Computed values

ordered HfVSi₀.₂₅Ge₀.₇₅ [Amm2]
functional: DFT-r2SCAN
electronic density of states near the Fermi level (within about 0.4 eV): 0.512 states/eV per atom
mixing energy relative to HfVGe and HfVSi in the I4/mmm structure: -0.858 meV/atom

MnAl₆ [Cmcm]
functional: HISS
electronic density of states near the Fermi level (within about 0.4 eV): 0.199 states/eV per atom

Zr4C3P [P63/mmc], Ti substituting for Zr (6-fold site), 1 in 24
functional: DFT-HSE06
electronic density of states near the Fermi level (within about 0.4 eV): 0.160 states/eV per atom

CsCl-type PdAl, substitutional niobium impurity at the aluminum site, substituted fraction x = 1/16
functional: DFT-HSE06
electronic density of states near the Fermi level (within about 0.4 eV): 0.350 states/eV per atom

Ca₃CoRhO₆ [R3̄c], substitutional antimony impurity at the rhodium site, substituted fraction x = 1/4
functional: DFT-r2SCAN
remark: doubtful: the run may have ended in a false, metastable or unconverged electronic or spin state
electronic density of states near the Fermi level (within about 0.4 eV): 0.351 states/eV per atom
spin polarization P close to the Fermi level: -82.22 %

Mg24B47C [R32]
functional: DFT-PBEsol
electronic density of states near the Fermi level (within about 0.4 eV): 0.218 states/eV per atom

YNi4Cu8 [C2/m], neutral H interstitial, 26-atom cell
functional: DFT-HSE06
electronic density of states near the Fermi level (within about 0.4 eV): 0.316 states/eV per atom

Y₂NiGe₆ [Pm]
functional: DFT-r2SCAN
electronic density of states near the Fermi level (within about 0.4 eV): 0.254 states/eV per atom

HfNb₂Sb [Cmcm], substitutional tin impurity at the antimony site, 5.56% Sn-doped
functional: DFT-r2SCAN
electronic density of states near the Fermi level (within about 0.4 eV): 0.669 states/eV per atom

Ca₄Zn₃Sn [R3̄m], substitutional gallium impurity at the zinc site (8-fold site), substituted fraction x = 1/12
functional: DFT-PBEsol
electronic density of states near the Fermi level (within about 0.4 eV): 0.559 states/eV per atom

G-phase MnAl₁₂
functional: OFR2
electronic density of states near the Fermi level (within about 0.4 eV): 0.299 states/eV per atom

Pt₃Te₈ [R3̄], neutral interstitial hydrogen, 33 atoms per supercell
functional: DFT-PBEsol
electronic density of states near the Fermi level (within about 0.4 eV): 0.481 states/eV per atom

HfRhCoGa [F4̄3m]
functional: OFR2
electronic density of states near the Fermi level (within about 0.4 eV): 0.354 states/eV per atom
spin polarization P close to the Fermi level: 66.68 %
max. atomic spin moment m_s: 0.964 Bohr magnetons

TaW₇ [R3̄m]
functional: r2SCAN+SOC
electronic density of states near the Fermi level (within about 0.4 eV): 0.330 states/eV per atom

Ca₂RuIrSn₄ [Pm]
functional: DFT-r2SCAN
electronic density of states near the Fermi level (within about 0.4 eV): 0.442 states/eV per atom

Y3Cu [P4/mmm]
functional: r2SCAN+SOC
electronic density of states near the Fermi level (within about 0.4 eV): 1.258 states/eV per atom

Ti₂RuB₂ [P4/mbm], neutral ruthenium antisite on the titanium site, 30 atoms per supercell
functional: DFT (LDA)
electronic density of states near the Fermi level (within about 0.4 eV): 0.431 states/eV per atom

HfGe [Fm3̄m], neutral vacant hafnium site, 32 atoms per supercell
functional: DFT-r2SCAN
electronic density of states near the Fermi level (within about 0.4 eV): 0.281 states/eV per atom

Sc3N2 [P-3m1], P substituting for N, 1 in 14
functional: DFT-HSE06
electronic density of states near the Fermi level (within about 0.4 eV): 0.288 states/eV per atom

L12 Ni₃Ge [Pm3̄m]
functional: BEEF-vdW
electronic density of states near the Fermi level (within about 0.4 eV): 0.702 states/eV per atom

cubic perovskite SrFeO3 [Pm-3m], Cd substituting for Fe, 1 in 7
functional: DFT-r2SCAN
electronic density of states near the Fermi level (within about 0.4 eV): 0.104 states/eV per atom
net spin magnetisation per cell: 22 Bohr magnetons
max. atomic spin moment m_s: 3.013 Bohr magnetons

La2PtSe [R-3m], S substituting for Se, 1 in 7
functional: DFT-PBEsol
electronic density of states near the Fermi level (within about 0.4 eV): 0.715 states/eV per atom

Ta₅Ga₂C₃ [R3̄m]
functional: DFT-PBEsol
electronic density of states near the Fermi level (within about 0.4 eV): 0.279 states/eV per atom
VRH shear modulus G: 144.4 GPa
E_Hill: 358.5 GPa
elastic stiffness coefficient c11: 420.8 GPa
elastic stiffness coefficient c12: 126.8 GPa
elastic stiffness coefficient c13: 157.3 GPa

Nb₃CoRu₂Si₃ [Amm2]
functional: DFT-HSE06
electronic density of states near the Fermi level (within about 0.4 eV): 0.417 states/eV per atom

ordered AlP₀.₅As₀.₅ [P6̄m2], substitutional germanium impurity at the arsenic site, substituted fraction x = 1/9
functional: DFT-r2SCAN
electronic density of states near the Fermi level (within about 0.4 eV): 0.192 states/eV per atom

Ti₂NbSi₆ [C222]
functional: DFT-PBEsol
electronic density of states near the Fermi level (within about 0.4 eV): 0.330 states/eV per atom

Mg₃La₄ [Cmmm]
functional: DFT (LDA)
electronic density of states near the Fermi level (within about 0.4 eV): 1.380 states/eV per atom

Ta₅Mo₂ [R3̄m]
functional: DFT-PBEsol
electronic density of states near the Fermi level (within about 0.4 eV): 0.938 states/eV per atom
VRH shear modulus G: 74.12 GPa
E_Hill: 200.5 GPa
elastic stiffness coefficient c11: 314.9 GPa
elastic stiffness coefficient c12: 185.8 GPa
elastic stiffness coefficient c13: 169.0 GPa

BaIrIn₄ [Pmma], substitutional mercury impurity at the indium site (next to 2 Ir), substituted fraction x = 1/16
functional: DFT-PBEsol
electronic density of states near the Fermi level (within about 0.4 eV): 0.421 states/eV per atom

Hf2Zr3NbN6 [P4mm]
functional: DFT-HSE06
electronic density of states near the Fermi level (within about 0.4 eV): 0.277 states/eV per atom

Pt₃TeSSe₄ [P3m1]
functional: DFT (LDA)
electronic density of states near the Fermi level (within about 0.4 eV): 0.277 states/eV per atom

Ca₂Nb₃O₈ [C2/m], neutral vacant niobium site (site 2 of 2), 26 atoms per supercell
functional: DFT-HSE06
remark: doubtful: a missing or small moment may come from starting with too little spin, or none
electronic density of states near the Fermi level (within about 0.4 eV): 0.072 states/eV per atom